crystal, symmetry, case, functional, theoretical energy band gap [eV], observed
trigonal Hf4WS4Se6, P3m1, -, LDA, 0.0, -
cubic Cu3N, -, strained +5.4% in shear between [001] and [110], M06, 1.7, "unstrained Cu3N (anti-ReO3, Pm-3m): optical gap 1.92 eV (UV-vis absorption)"
monoclinic C30H18, P2_1/c, at a pressure of 2 GPa, r2SCAN+rVV10, 2.5, -
orthorhombic ordered Hf3.5Zr0.5CN, Pmm2, -, r2SCAN, 0.0, -
orthorhombic yttrium tantalum bismuth oxide YTaBi2O8, Immm, -, HSE06, 0.2, -
tetragonal LiPbTeF, P4/nmm, -, HSE06, 1.8, -
orthorhombic Ge2C3, Imm2, -, r2SCAN-L, 0.0, -
W5AlN6, P3m1, -, PBEsol, 0.0, -
tetragonal intermetallic TaAg5Zn4, P4/mmm, -, HSE06, 0.0, -
cubic intermetallic YCoZn4, F-43m, -, PBEsol+DMFT, 0.2, -
orthorhombic O, Cmcm, -, HSE06+D3(BJ), 1.9, -
MnAgIn2Te4, I-42m, -, HSE12s, 0.0, -